{"formula": "baddeleyite-type HfO2", "case": "silicon–silicon defect pair (Si(Hf)–Si(Hf)), charge -1, spin 1/2, about C1 symmetry, nucleus: Si with 4 O at 1.66 to 1.72 Å, part of the defect, 3.97 Å from the atom with the most spin", "xc": "HSE06", "remark": "this charge is never the stable one", "integrated spin magnetization in the atom's Voronoi volume [electrons]": 0.002, "local p-channel spin population (PAW-sphere projection) [electrons]": 0.001}
{"formula": "4H-SiC", "case": "fluorine–titanium defect pair (F(i)–Ti(Si)), 4H polytype, charge 0, spin 1/2, on the quasi-cubic site of Si, about Cs symmetry, nucleus: Si with 4 C at 1.83 to 1.91 Å, 3.23 Å from the atom with the most spin, mean of 2 alike", "xc": "PBEsol on HSE06 geometries", "remark": "this charge is never the stable one", "integrated spin magnetization in the atom's Voronoi volume [electrons]": 0.008}
{"formula": "AlN", "case": "aluminum-site potassium, charge +1, spin 3/2, about C3v symmetry, nucleus: Al with 4 N at 1.86 to 1.89 Å, 1.89 Å from the atom with the most spin, mean of 6 alike", "xc": "HSE06", "remark": "a state with opposed spins is lower; the ground state is unsure", "integrated spin magnetization in the atom's Voronoi volume [electrons]": -0.003, "s-orbital spin population in the atom's PAW sphere [electrons]": -0.003, "local p-channel spin population (PAW-sphere projection) [electrons]": -0.006, "integrated d spin density inside the atomic PAW sphere [electrons]": 0.004}
{"formula": "anatase TiO2", "sg": "I41/amd", "case": "nitrogen–nitrogen defect pair (N(O)–N(O)), charge +1, spin 1/2, about Cs symmetry, nucleus: Ti with 4 O at 1.88 to 1.93 Å and 2 N at 1.93 to 2.09 Å, 2.09 Å from the atom with the most spin", "xc": "HSE06", "remark": "this charge is never the stable one", "integrated spin magnetization in the atom's Voronoi volume [electrons]": 0.030, "local p-channel spin population (PAW-sphere projection) [electrons]": -0.001, "integrated d spin density inside the atomic PAW sphere [electrons]": 0.027}
{"formula": "ordered Hf0.5Zr0.5O2", "sg": "Pc", "case": "hafnium-site tungsten, polar orthorhombic phase, Hf and Zr in alternate (001) planes, charge -2, spin 1, about C1 symmetry, nucleus: W with 6 O at 2.07 to 2.28 Å and 1 Zr at 2.87 Å, part of the defect and with the most spin", "xc": "r2SCAN on HSE06 geometries", "remark": "this charge is never the stable one", "integrated spin magnetization in the atom's Voronoi volume [electrons]": 1.532}
{"formula": "alpha-Al2O3", "case": "zinc–hafnium defect pair (Zn(Al)–Hf(Al)), charge +1, spin 1/2, about C1 symmetry, nucleus: Hf with 6 O at 1.99 to 2.09 Å, part of the defect, 3.98 Å from the atom with the most spin", "xc": "PBEsol on HSE06 geometries", "remark": "HSE06, which gave the structure, may spread the hole too far", "integrated spin magnetization in the atom's Voronoi volume [electrons]": -0.001}
{"formula": "c-BN", "case": "silicon–silicon defect pair (Si(B)–Si(B)), charge +1, spin 1/2, about C2v symmetry, nucleus: Si with 4 N at 1.70 to 1.73 Å, part of the defect and with the most spin, mean of 2 alike", "xc": "r2SCAN on HSE06 geometries", "integrated spin magnetization in the atom's Voronoi volume [electrons]": 0.211}
{"formula": "tetragonal ZrSiO4", "sg": "I41/amd", "case": "vacancy–phosphorus defect pair (V(Si)–P(Si)), charge 0, spin 1/2, about Cs symmetry, nucleus: Si with 4 O at 1.62 to 1.64 Å, 4.32 Å from the atom with the most spin, mean of 2 alike", "xc": "DD-PBE0 on HSE06 geometries", "integrated spin magnetization in the atom's Voronoi volume [electrons]": 0.000}
{"formula": "wurtzite GaN", "sg": "P63mc", "case": "Rh on Ga's site, charge -1, spin 3/2, about C3v symmetry, nucleus: Ga with 4 N at 1.93 to 1.95 Å, 6.38 Å from the atom with the most spin, mean of 6 alike", "xc": "HSE06", "integrated spin magnetization in the atom's Voronoi volume [electrons]": 0.001}
{"formula": "Si", "case": "sulfur–gallium defect pair (S(Si)–Ga(Si)), charge 0, spin 1/2, about C3v symmetry, nucleus: Ga with 3 Si at 2.38 Å and 1 S at 2.59 Å, part of the defect, 4.0 Å from the atom with the most spin", "xc": "r2SCAN on HSE06 geometries", "remark": "probably depends on the cell's size", "integrated spin magnetization in the atom's Voronoi volume [electrons]": 0.021}
{"formula": "GaAs", "case": "gallium-site silver, charge -1, spin 1/2, about C1 symmetry, nucleus: As with 4 Ga at 2.45 to 2.47 Å, 3.95 Å from the atom with the most spin", "xc": "PBEsol on HSE06 geometries", "remark": "sensitive to the k-mesh", "integrated spin magnetization in the atom's Voronoi volume [electrons]": 0.035}
{"formula": "hexagonal La2O3", "sg": "P-3m1", "case": "vacancy–hafnium defect pair (V(O)–Hf(La)), charge -3, spin 1, on the O site with 4 La at a mean 2.39 Å, about Cs symmetry, nucleus: La with 6 O at 2.38 to 3.01 Å, with the most spin", "xc": "HSE06", "remark": "the ground state is unsure", "integrated spin magnetization in the atom's Voronoi volume [electrons]": 0.387, "s-orbital spin population in the atom's PAW sphere [electrons]": 0.004, "local p-channel spin population (PAW-sphere projection) [electrons]": 0.016, "integrated d spin density inside the atomic PAW sphere [electrons]": 0.140, "Nf↑ − Nf↓ in the atom's PAW sphere [electrons]": 0.021}
{"formula": "cubic C", "sg": "Fd-3m", "case": "carbon–arsenic defect pair (C(i)–As(C)), charge 0, spin 1/2, about Cs symmetry, nucleus: C with 4 C at 1.45 to 1.59 Å, 2.27 Å from the atom with the most spin, mean of 2 alike", "xc": "r2SCAN on HSE06 geometries", "remark": "its atoms moved far from the named sites", "integrated spin magnetization in the atom's Voronoi volume [electrons]": 0.029}
{"formula": "beta-Si3N4", "case": "nitrogen-site selenium, charge -2, spin 1/2, on the N site with 3 Si at a mean 1.74 Å, about C1 symmetry, nucleus: Se with 3 Si at 2.33 to 2.75 Å, part of the defect, 2.33 Å from the atom with the most spin", "xc": "HSE06", "remark": "this charge is never the stable one", "integrated spin magnetization in the atom's Voronoi volume [electrons]": 0.139, "s-orbital spin population in the atom's PAW sphere [electrons]": 0.002, "local p-channel spin population (PAW-sphere projection) [electrons]": 0.091, "integrated d spin density inside the atomic PAW sphere [electrons]": 0.003}
{"formula": "Ge", "case": "vacancy–arsenic defect pair (V(Ge)–As(Ge)), at the measured lattice, charge 0, spin 1/2, about Cs symmetry, nucleus: Ge with 4 Ge at 2.44 to 2.49 Å, 5.85 Å from the atom with the most spin, mean of 2 alike", "xc": "PBEsol on HSE06 geometries", "remark": "probably depends on the cell's size; sensitive to the k-mesh", "integrated spin magnetization in the atom's Voronoi volume [electrons]": 0.031}
{"formula": "monoclinic ZrO2", "case": "nitrogen–fluorine defect pair (N(O)–F(O)), charge -1, spin 1/2, on the O site with 4 Zr at a mean 2.21 Å and the O site with 3 Zr at a mean 2.09 Å, about C1 symmetry, nucleus: Zr with 7 O at 2.06 to 2.30 Å, 5.7 Å from the atom with the most spin", "xc": "r2SCAN on HSE06 geometries", "integrated spin magnetization in the atom's Voronoi volume [electrons]": 0.013}